Computed values

BaMg2SbBi (space group P3m1, No. 156), point defect P_Sb, 1 in 9 by DFT-r2SCAN → cell parameter a 4.813 Å, c-axis lattice parameter 8.220 Å, mean distance between the dopant and its 4 nearest neighbours 2.699 Å, volume change per atom -1.300 %
ordered Mg0.5Zn1.5BiSbN4 (space group P1, No. 1) by DFT-HSE06 → V/N 14.7 Å3/atom
AlGa5P6 (space group Pmm2, No. 25), point defect Se_P (site 1 of 4), 1 in 12 by SevenNet-0 (machine-learned potential) → ΔE_sub -0.34 eV
K4MnBr6 (space group R-3c), neutral Mn-on-Br antisite, 44-atom cell by DFT-r2SCAN → net spin magnetization integrated over the cell 24 Bohr magnetons, max. atomic spin moment ms 4.616 Bohr magnetons
ordered Mg0.5Cd0.5S0.25Te0.75 (space group Pm, No. 6), point defect Cl_S, 1 in 4 by DFT-r2SCAN → ΔE_sub 1.06 eV
TaBSe (space group R-3m, No. 166), 2D slab, 1 layer by rev-vdW-DF2 (remark: doubtful) → work function 4.84 eV
Fe3V2S4 (space group Cm, No. 8) by MS1 (remark: doubtful: it includes the strain energy of another functional's geometry) → E_form -0.49 eV/atom
LaPtNi2 (space group C2/m), neutral La vacancy (16-fold site), 36-atom cell by DFT-PBEsol (remark: doubtful: it relaxed to a cell whose proportions differ from the given one's by over 8%) → electronic DOS in a window of about ±0.4 eV centered on the Fermi energy 0.873 states/eV per atom, electron spin polarization in an energy window around EF -11.62 %, net spin magnetization integrated over the cell 3.096 Bohr magnetons, max. atomic spin moment ms 0.214 Bohr magnetons
NiPd2VGe2 (space group P2_1/m, No. 11), (001) slab, 7.2 Å film by PBEsol+SOC → calculated electronic band gap 0.00 eV
BeCd4Te5 (space group Imm2), (100) surface, 6.7 Å film by r2SCAN+D3(BJ)+SOC (remark: doubtful: it includes the strain energy of another functional's geometry) → surface energy per unit area 0.39 J m-2
HfZrMoIr (space group F-43m), neutral Hf-on-Ir antisite, 32-atom cell by HISS → electronic DOS in a window of about ±0.4 eV centered on the Fermi energy 0.436 states/eV per atom
Cu2GeSeS2 (space group Cc, No. 9) by SevenNet-0+D3(BJ) (machine-learned potential) → E_form -0.32 eV/atom